DFT results

When a (1 1 0)-oriented surface of BaB₆ (space group Pm3̄m) (6.0 Å thick) is calculated with r2SCAN meta-GGA, the ionization energy is 4.39 eV.